We ran DFT-PBEsol on the band of the rock of GeH3 bonded to Ge (2 modes per cell) at the reacting site after the step Ge2H6(g) → Ge2H5* + H* (at the two atoms of one dimer (bare Si and bare Si)) on otherwise H-terminated Si(001)-2×1 (in-plane cell area of 2.4 nm²) (remark: the product may have lower forms) and found that its harmonic wavenumber (intensity-weighted mean) is 437 cm-1.

When a pair made of yttrium on the zirconium site and carbon on the oxygen site (YZr–CO) in ordered Hf$_{0.5}$Zr$_{0.5}$O$_2$ in Pc (polar orthorhombic phase, Hf and Zr in alternate (001) planes, charge +1, at a 3-fold site of O, C1 symmetry, local vibrational mode: the only one) is calculated with DFT-r2SCAN (remark: its lab check passed, but had no case like this), the harmonic wavenumber is 915 cm-1 and the harmonic wavenumber (¹³C in place of ¹²C at the defect's C) is 889 cm-1.

We ran r2SCAN+rVV10 on the band of the antisymmetric Ir-C stretch of CH bonded to two C and Ir (mixed with the skeletal bend at CH bonded to two C and Ir; rock of CH2 bonded to two C; the higher in wavenumber of 2 such; 2 modes per cell) at the reacting site after the step O-H* + Ir(EtCp)(cod) → O-Ir(cod)* + EtCpH (cod = 1,5-cyclooctadiene) on α-cristobalite SiO$_2$(101) slab bearing 4.9 single silanols (≡Si-OH) per square nanometer of surface (in-plane cell area of 1.6 nm²) (remark: such values missed their lab check in r2SCAN+rVV10; the product may have lower forms) and found that its harmonic wavenumber (intensity-weighted mean) is 512 cm-1 and its harmonic wavenumber with D in place of H is 459 cm-1.

When a pair made of nitrogen on the oxygen site and nitrogen on the oxygen site (NO–NO) in wurtzite zinc oxide in P6$_3$mc (charge -1, Cs symmetry, local vibrational mode: the 3rd highest of 3) is calculated with HSE06 at r2SCAN's lattice (remark: its lab check passed, but had no case like this; may lie within the host's longitudinal optical band), the harmonic wavenumber is 607 cm-1.

When the band of the Hf-O stretch of OH bonded to Hf (one mode per cell) at the reacting site before the step O-H* + O-MoO2Cl* → (O)2MoO2* + HCl (earlier: MoO2Cl2 binds at O-H and loses Cl as HCl) on hydroxyl-terminated monoclinic HfO$_2$($\bar{1}$11) with 2.3 terminal and 2.3 bridged OH per nm² (in-plane cell area of 1.3 nm²) is calculated with r2SCAN+rVV10 (remark: such values missed their lab check in r2SCAN+rVV10; other bonds also changed, which the equation doesn't show), the harmonic wavenumber is 543 cm-1 and the harmonic wavenumber with D in place of H is 546 cm-1.

When the band of the bend of OH bonded to Si (the 2nd highest in wavenumber of 4 such; one mode per cell) at the reacting site after the step O-H* + Hf(NMe2)4 → O-Hf(NMe2)3* + HNMe2 on 4H-SiC(0001) passivated with one OH group per surface silicon (in-plane cell area of 1.0 nm²) is calculated with rev-vdW-DF2 (remark: an idealized termination; the product may have lower forms), the harmonic wavenumber is 998 cm-1.

We ran DFT-PBEsol on C on S's site next to W on Mo's site in 2H-MoS2 in P63/mmc (2H polytype, at the measured lattice, charge -1, Cs symmetry, local vibrational mode: the 2nd highest of 3) and found that its harmonic wavenumber is 581 cm-1.

We ran HSE06-D3(BJ) on the band of the symmetric C-H stretch of CH3 bonded to Si (2 modes per cell) at the reacting site after the step SiMe3(NMe2) → SiMe3* + NMe2* on MgO(100) (bare) (in-plane cell area of 1.4 nm²) (remark: such values missed their lab check in r2SCAN+rVV10; the product may have lower forms) and found that its harmonic wavenumber (intensity-weighted mean) is 3037 cm-1.

We ran DFT-PBEsol on the band of the skeletal bend at CH bonded to two C (mixed with the bend of CH bonded to two C; the higher in wavenumber of 2 such; one mode per cell) at the reacting site after the step RuCp2 → Ru(C5H5)* + C5H5* on bare aluminum (111) substrate (in-plane cell area of 1.1 nm²) (remark: such values missed their lab check in r2SCAN+rVV10; the product may have lower forms) and found that its harmonic wavenumber is 801 cm-1.

We ran DFT-PBEsol on the band of the twist of CH2 bonded to two C (mixed with the wag of CH2 bonded to two C; C-C stretch of CH2 bonded to two C; the higher in wavenumber of 2 such; 2 modes per cell) at the reacting site after the step Ru(chd)(CO)3 → Ru(chd)(CO)2* + CO (chd = 1,3-cyclohexadiene) on hydroxylated α-Al2O3(0001), with 15.3 bridging OH per nm² (1.4 nm² cell) (remark: such values missed their lab check in r2SCAN+rVV10; the product may have lower forms) and found that its harmonic wavenumber (intensity-weighted mean) is 1231 cm-1.

We ran DFT-r2SCAN on a pair made of manganese on the gallium site and boron on the gallium site (MnGa–BGa) in wurtzite gallium nitride in P6$_3$mc (charge -1, C1 symmetry, local vibrational mode: the 7th highest of 7, in a phonon gap) (remark: its lab check passed, but had no case like this) and found that its harmonic wavenumber is 440 cm-1 and its harmonic wavenumber (¹⁰B in place of ¹¹B at the defect's B) is 444 cm-1.

We ran DFT-r2SCAN on a pair made of antimony on a lattice site and boron on a lattice site (SbGe–BGe) in germanium-I (at the measured lattice, charge 0, C3v symmetry, local vibrational mode: the 2nd highest of 2, mainly a stretch of Sb-B) and found that its harmonic wavenumber is 497 cm-1, its harmonic wavenumber (64-site cell, one k-point) is 475 cm-1 and its harmonic wavenumber (¹⁰B in place of ¹¹B at the defect's B) is 520 cm-1.

When a pair made of hydrogen in an interstitial position and a vacancy on the arsenic sublattice (H$_{i}$–V$_{As}$) in cubic boron arsenide (charge +1, C3v symmetry, local vibrational mode: the 3rd highest of 3 found about its light atoms, mostly of atoms other than the defect's H, in a phonon gap) is calculated with PBEsol at r2SCAN's lattice (remark: its lab check passed, but had no case like this), the harmonic wavenumber (64-site cell, one k-point) is 487 cm-1.

When the band of the Mo-F stretch of F bonded to Mo and Ru (the higher in wavenumber of 2 such; one mode per cell) at the reacting site after the step MoF6 → MoF5* + F* on bare ruthenium (0001) substrate (in-plane cell area of 1.0 nm²) is calculated with rev-vdW-DF2 (remark: such values missed their lab check in r2SCAN+rVV10; the product may have lower forms), the harmonic wavenumber is 488 cm-1.

We ran r2SCAN+rVV10 on the band of the rock of CH3 bonded to N (mixed with the antisymmetric N-C stretch of CH3 bonded to N; the 3rd highest in wavenumber of 3 such; 2 modes per cell) at the reacting site after the step SiMe3(NMe2) → SiMe3* + NMe2* on half a monolayer of O in threefold-hollow sites on W(110), 2×1 (in-plane cell area of 1.1 nm²) (remark: such values missed their lab check in r2SCAN+rVV10; the product may have lower forms) and found that its harmonic wavenumber (intensity-weighted mean) is 1098 cm-1.

We ran rev-vdW-DF2 on the band of the symmetric C-H stretch of CH3 bonded to Si (the higher in wavenumber of 2 such; one mode per cell) at the reacting site after the step O-H* + O-SiMe2(NMe2)* → (O)2SiMe2* + HNMe2 (earlier: SiMe2(NMe2)2 binds at O-H and loses NMe2 as HNMe2) on amorphous InGaZnO4 with 6.9 OH per nm² (1.2 nm² cell) (remark: such values missed their lab check in r2SCAN+rVV10; one small patch, and a learned potential made the glass; the product may have lower forms) and found that its harmonic wavenumber is 2937 cm-1.